Calculated properties

We ran r2SCAN+rVV10 on the point defect H<sub>i</sub><sup>0</sup> in MnMo<sub>5</sub>Nb<sub>6</sub> [Immm] (24-site supercell) and found that its density of electronic states g(E) within roughly 0.4 eV on either side of the Fermi level is 0.602 states/eV per atom.

When Ni<sub>8</sub>Pd<sub>6</sub>PtFe [Cmmm] is calculated with PBEsol+DMFT, the largest long-lived d-shell local moment in the paramagnetic state is 2.888 Bohr magnetons and the largest instantaneous d-electron local moment is 3.005 Bohr magnetons.

We ran r2SCAN meta-GGA on SnIrNb<sub>6</sub> [Pm-3] and found that its density of electronic states g(E) within roughly 0.4 eV on either side of the Fermi level is 0.996 states/eV per atom.

When the point defect Ag<sub>Mg</sub> (next to 3 In, 3 Ir, 4 Mg and 1 Ni) in In<sub>2</sub>NiIrMg<sub>4</sub> [P-6m2] (1 of 16 replaced) is calculated with HSE06 hybrid DFT (remark: doubtful: it includes the strain energy of another functional's geometry), the substitution energy is 0.30 eV.